crystal, symmetry, system, functional, remark, substitution energy [eV]
KLi3Ta4O12, Im-3, "S substituting for O, 1 in 24", r²SCAN, doubtful: it includes the strain energy of another functional's geometry, 4.5
Ga4NP2As, Cm, "Te substituting for P (site 2 of 2), 1 in 8", r²SCAN, -, 1.3
Nb2 Si4 Ti1 W1, #25, "tantalum dopant on a tungsten site (Ta_W), 1 out of 4", GGA-PBEsol, -, -0.5
VRh, P4/mmm, "Mn substituting for V, 1 in 16", HSE06, -, 1.8